Calculations on ZrMo2O8 (C2/c) (-2.4% uniaxial strain along [010], other dimensions held) with DFT-r2SCAN yield a nearest-neighbor distance averaged over all atoms of 1.823 Å, a distance from molybdenum to the closest atom in its first coordination shell of 1.683 Å and a longest Mo bond length in the first coordination shell of 2.058 Å. Calculations on MgAuGaSe3 (Cm) (on the lattice of MgAgGaSe3) with DFT-r2SCAN yield a nearest-neighbor distance averaged over all atoms of 2.443 Å and a mean bond length between the Au site and its 4 nearest neighbours of 2.670 Å. With DFT-r2SCAN, we obtain for ordered ZnYCuAs1.5P0.5 (No. 8) (+2% (001) biaxial strain, out-of-plane dimension fixed) a nearest-neighbor distance averaged over all atoms of 2.554 Å, a distance from yttrium to the closest atom in its first coordination shell of 2.868 Å and a longest Y bond length in the first coordination shell of 3.569 Å. Calculations on Sn6STe5 (No. 164) (-4.5% (10-10) biaxial strain, out-of-plane dimension fixed) with DFT-r2SCAN yield a nearest-neighbor distance averaged over all atoms of 3.001 Å, a distance from tellurium to the closest atom in its first coordination shell of 3.058 Å and a longest Te bond length in the first coordination shell of 3.136 Å. Calculations on Co2FeSi (No. 225) (+2.25% (001) biaxial strain, out-of-plane dimension fixed) with DFT-r2SCAN yield a nearest-neighbor distance averaged over all atoms of 2.461 Å, a distance from silicon to the closest atom in its first coordination shell of 2.461 Å and a longest Si bond length in the first coordination shell of 2.461 Å. With DFT-r2SCAN, we obtain for V2SiMoC4 (No. 156) (-1.5% (0001) biaxial strain, out-of-plane dimension fixed) a nearest-neighbor distance averaged over all atoms of 1.898 Å, a distance from vanadium to the closest atom in its first coordination shell of 1.872 Å and a longest V bond length in the first coordination shell of 2.010 Å. Calculations on BaCu4As2 (Cmmm) (on the lattice of BaCu4P2) with DFT-r2SCAN yield a nearest-neighbor distance averaged over all atoms of 2.502 Å and a mean bond length between the As site and its 4 nearest neighbours of 2.366 Å. With DFT-r2SCAN, we obtain for ordered W0.5Mo0.5Pt2 (No. 123) (under uniaxial strain of +2.4% in the [001] direction, other dimensions fixed) a nearest-neighbor distance averaged over all atoms of 2.759 Å, a distance from tungsten to the closest atom in its first coordination shell of 2.759 Å and a longest W bond length in the first coordination shell of 2.759 Å. With DFT-r2SCAN, we obtain for CoW (Pm-3m) (on the lattice of CoFe) a nearest-neighbor distance averaged over all atoms of 2.458 Å and a mean bond length between the W site and its 8 nearest neighbours of 2.458 Å. With DFT-r2SCAN, we obtain for Li4CuNBrCl (Imm2) (+1% biaxial strain in the (010) plane, other dimensions held) a nearest-neighbor distance averaged over all atoms of 2.109 Å, a distance from lithium to the closest atom in its first coordination shell of 1.981 Å and a longest Li bond length in the first coordination shell of 1.998 Å. Calculations on Ca3AlO (No. 221) (-0.5% uniaxial deformation along [110]) with DFT-r2SCAN yield a nearest-neighbor distance averaged over all atoms of 2.606 Å. Calculations on PdGaSn (No. 216) (constrained to the PdAlSn lattice) with DFT-r2SCAN yield a nearest-neighbor distance averaged over all atoms of 2.668 Å and a mean bond length between the Ga site and its 4 nearest neighbours of 2.668 Å. Calculations on rock-salt TaC (No. 225) (under uniaxial strain of +3% in the [111] direction, other dimensions fixed) with DFT-r2SCAN yield a nearest-neighbor distance averaged over all atoms of 2.254 Å, a distance from carbon to the closest atom in its first coordination shell of 2.254 Å and a longest C bond length in the first coordination shell of 2.254 Å. With DFT-r2SCAN, we obtain for PdPtAgAl (No. 139) (constrained to the PdPtAgGa lattice) a nearest-neighbor distance averaged over all atoms of 2.650 Å and a mean bond length between the Al site and its 12 nearest neighbours of 2.693 Å. With DFT-r2SCAN, we obtain for TiCuZnAl (No. 47) (constrained to the TiAuZnAl lattice) a nearest-neighbor distance averaged over all atoms of 2.788 Å and a mean bond length between the Cu site and its 12 nearest neighbours of 2.804 Å. Calculations on TaRhPt (P63/mmc) (on the lattice of TaRhCo) with DFT-r2SCAN yield a nearest-neighbor distance averaged over all atoms of 2.509 Å and a mean bond length between the Pt site and its 11 nearest neighbours of 2.661 Å. With DFT-r2SCAN, we obtain for PdCuS2 (No. 53) (constrained to the PtCuS2 lattice) a nearest-neighbor distance averaged over all atoms of 2.296 Å and a mean bond length between the Pd site and its 4 nearest neighbours of 2.327 Å. Calculations on SrGaAlS4 (No. 125) (constrained to the BaGaAlS4 lattice) with DFT-r2SCAN yield a nearest-neighbor distance averaged over all atoms of 2.414 Å and a mean bond length between the Sr site and its 8 nearest neighbours of 3.283 Å. With DFT-r2SCAN, we obtain for γ-Mg2SiO4 (-3.6% (001) biaxial strain, out-of-plane dimension fixed) a nearest-neighbor distance averaged over all atoms of 1.738 Å, a distance from magnesium to the closest atom in its first coordination shell of 1.987 Å and a longest Mg bond length in the first coordination shell of 2.044 Å. Calculations on RuAlCl6 (No. 166) (under uniaxial strain of +2% in the [0001] direction, other dimensions fixed) with r2SCAN+rVV10 (remark: not the ground state) yield a nearest-neighbor distance averaged over all atoms of 2.339 Å, a distance from chlorine to the closest atom in its first coordination shell of 2.335 Å and a longest Cl bond length in the first coordination shell of 2.367 Å. With DFT-PBEsol, we obtain for Ag2Al (No. 15) (constrained to the Ag2In lattice) a nearest-neighbor distance averaged over all atoms of 2.905 Å and a mean bond length between the Al site and its 12 nearest neighbours of 2.957 Å. Calculations on Sn5S2Se2Te (R3m) (on the lattice of Ge5S2Se2Te) with DFT-r2SCAN yield a nearest-neighbor distance averaged over all atoms of 2.843 Å and a mean radius of the first coordination shell around the tin site of 2.856 Å. Calculations on matlockite-type PbFBr (constrained to the PbFCl lattice) with DFT-HSE06 yield a nearest-neighbor distance averaged over all atoms of 2.722 Å and a mean bond length between the Br site and its 13 nearest neighbours of 3.345 Å. With DFT-r2SCAN, we obtain for tetragonal ZrO2 (remark: doubtful: two programs disagree under PBEsol) a nearest-neighbor distance averaged over all atoms of 2.077 Å.